First-principles data

Formula	Functional	Remark	Migration barrier of the Si_Al–V_Al complex in the [1-10] direction [eV]	Migration barrier of the Si_Al–V_Al complex in the [11-1] direction [eV]	Em(Si_i) along [1-10], interstitial or interstitialcy [eV]	Em(Si_i) along [11-1], interstitial or interstitialcy [eV]
Si diffusion along the Σ3(112)[1-10] symmetric tilt GB in fcc Al	RPBE	the same calculation in r2SCAN missed its lab check	0.50	0.58	0.35	0.78